DFT results

DFT-HSE06 run on La3RhPt2In3 in P-62m, no. 189, (10-10)-oriented surface, 19.9 Å slab (remark: doubtful: it includes the strain energy of another functional's geometry) finished: specific surface energy = 1.12 J m-2
DFT (LDA) run on In4PAs2Sb in I-42m, no. 121, (1 0 0)-oriented surface, 15.4 Å slab (remark: doubtful) finished: work function Φ = 4.60 eV
DFT-PBEsol run on NaAgF2 in R-3m, no. 166, substitutional magnesium impurity at the sodium site, 1-in-7 replacement finished: calculated maximum bandgap in the neighbourhood of the Fermi energy = 1.705 eV, calculated energy gap between occupied and unoccupied states = 0.000 eV
DFT-PBEsol run on SrAs2Se4 in P1, no. 1 finished: S-wave velocity of the polycrystalline material = 1.195 km/s, θ_D from elastic constants = 131.7 K
DFT (LDA) run on Ba5NbN4F2 in Amm2, no. 38 finished: D(E) averaged from about 0.4 eV below to about 0.4 eV above E_F = 0.232 states/eV per atom
DFT-PBEsol run on La5IrGa2 in Pbam, no. 55, (0 1 0)-oriented surface, 18.1 Å slab finished: specific surface energy = 0.88 J m-2
DFT (LDA) run on Mg5LaY2 in I4/mmm, no. 139 finished: D(E) averaged from about 0.4 eV below to about 0.4 eV above E_F = 0.833 states/eV per atom
DFT-r2SCAN run on CuInSn in R-3m, no. 166, (11-20)-oriented surface, 6.7 Å slab finished: work function Φ = 4.33 eV
DFT-PBEsol run on Co2Al5 in P63/mmc, no. 194, substitutional rhenium impurity at the cobalt site (12-fold site), 1-in-8 replacement finished: energy of substitution = 1.13 eV
DFT-r2SCAN run on Pt3Ag4 in R3, Au substituting for Ag (site 1 of 2), 1 in 16 finished: D(E) averaged from about 0.4 eV below to about 0.4 eV above E_F = 0.599 states/eV per atom
sX-LDA run on Ba2CuO2F in R-3m, no. 166, neutral barium vacancy, 42-atom host supercell finished: total magnetization of the cell = 2 μ_B, maximum local spin moment = 0.493 μ_B
DFT-HSE06 run on minium (Pb3O4), substitutional selenium impurity at the oxygen site (site 1 of 2), 1-in-16 replacement finished: calculated maximum bandgap in the neighbourhood of the Fermi energy = 2.067 eV, calculated energy gap between occupied and unoccupied states = 2.067 eV; vs lab value: undoped Pb3O4 (P42/mbc): band gap 2.1 eV (diffuse reflectance spectroscopy)
DFT-PBEsol run on GdAlO3 perovskite in Pnma, no. 62, substitutional silicon impurity at the aluminum site, 1-in-8 replacement finished: total magnetization of the cell = 55 μ_B, maximum local spin moment = 6.759 μ_B
DFT-HSE06 run on Hf3SnO8 in C2/m, neutral O vacancy (site 2 of 3), 36-atom cell, from the pure elements finished: defect formation energy = 4.75 eV
DFT-HSE06 run on ReSTe in I-4m2 finished: calculated maximum bandgap in the neighbourhood of the Fermi energy = 0.574 eV, calculated energy gap between occupied and unoccupied states = 0.574 eV
DFT-PBEsol run on fcc Ir in Fm-3m, Re substituting for Ir, 3.7% Re (remark: doubtful) finished: D(E) averaged from about 0.4 eV below to about 0.4 eV above E_F = 0.798 states/eV per atom
BEEF-vdW run on stannite Cu2ZnGeS4 in I-42m, no. 121, substitutional boron impurity at the germanium site, 1-in-4 replacement finished: energy of substitution = 0.50 eV
PBEsol+D3(BJ) run on Sr2GeO4 in P21/c, no. 14, substitutional indium impurity at the germanium site, 1-in-4 replacement finished: calculated energy gap between occupied and unoccupied states = 0.758 eV
DFT-HSE06 run on LaVO3 in Pnma, no. 62, (1 0 0)-oriented surface, 8.2 Å slab (remark: not the ground state; doubtful) finished: calculated energy band gap = 2.04 eV; vs lab value: bulk LaVO3 (Pnma): optical gap 1.0 eV (indirect absorption edge, approximate)
MS1 run on HfWN in P3m1, no. 156, (11-20)-oriented surface, 4.7 Å slab finished: D(E) averaged from about 0.2 eV below to about 0.2 eV above E_F = 0.522 states/eV per atom
DFT-PBEsol run on Pt2NiCu2Al7 in Cm, neutral Al-on-Cu antisite (next to 5 Al and 3 Ni), 36-atom cell, from the pure elements finished: defect formation energy = 0.28 eV
DFT-PBEsol run on TlInF3 in C2/m, (110) surface, 8.4 Å film finished: electron affinity (EA) = 3.47 eV
DFT-PBEsol run on Pb2CdSTe2 in P-3m1, no. 164, (11-20)-oriented surface, 10.8 Å slab finished: VBM depth below vacuum = 4.71 eV
DFT-HSE06 run on Hf6RuGa2 in P-62m, no. 189, substitutional germanium impurity at the gallium site, 1-in-6 replacement finished: D(E) averaged from about 0.4 eV below to about 0.4 eV above E_F = 0.694 states/eV per atom